TiCs2Se2S (P-1, no. 2) by r2SCAN+rVV10 => conduction-band effective mass 13.00 m_e
SrBi2Ta2O9 (Cmc21) by r2SCAN+rVV10 => conduction-band effective mass 0.98 m_e
CuCr2O4H (P-6m2) by r2SCAN+U => conduction-band effective mass 1.60 m_e
Cd2Mg2KAs3 (R-3m, no. 166) by r2SCAN+rVV10 => conduction-band effective mass 0.09 m_e
Na2Nb2O5Cl2 (I4/mmm) by r2SCAN => conduction-band effective mass 0.45 m_e
AgAsOS (P21, no. 4) by r2SCAN => conduction-band effective mass 0.72 m_e
K2H(BH4) (Imm2) by r2SCAN => conduction-band effective mass 0.96 m_e
ZrPO4F (C2/c, no. 15) by r2SCAN => conduction-band effective mass 2.10 m_e
Mg4CdSe5 (P3m1) by r2SCAN+rVV10 => conduction-band effective mass 0.28 m_e
C7H8N4 (P21212) by r2SCAN+rVV10 => conduction-band effective mass 1.90 m_e
Ti3La4O8S4 (C2, no. 5) by r2SCAN => conduction-band effective mass 2.30 m_e
CeLa2K3Te6 (C2/m, no. 12) by r2SCAN+rVV10 => conduction-band effective mass 18.00 m_e
C13H6S12 (P-1, no. 2) by r2SCAN+rVV10 => conduction-band effective mass 3.00 m_e
Au2BaSiSe3S (P1, no. 1) by r2SCAN+rVV10 => conduction-band effective mass 0.29 m_e
CsTlIn2Br8 (I-4) by r2SCAN+rVV10 => conduction-band effective mass 1.10 m_e
NbCrPbO6 (P-31c, no. 163) by r2SCAN+U => conduction-band effective mass 1.50 m_e
YRaLiS3 (Cmcm, no. 63) by r2SCAN => conduction-band effective mass 0.50 m_e
ThS3 (Cmcm) by r2SCAN+rVV10 => conduction-band effective mass 0.84 m_e
Na3PtRh3O8 (R-3m) by r2SCAN => conduction-band effective mass 1.40 m_e
Na2CaSbH (P4/mmm) by r2SCAN => conduction-band effective mass 0.47 m_e
Sr2O(CN2) (R-3m) by r2SCAN => conduction-band effective mass 0.81 m_e
RbCuO2 (Cmcm) by r2SCAN => conduction-band effective mass 1.80 m_e
C13H13NO3 (P21) by r2SCAN+rVV10 => conduction-band effective mass 6.30 m_e
Ag2CaSiTe4 (I-42m, no. 121) by r2SCAN+rVV10 => conduction-band effective mass 0.92 m_e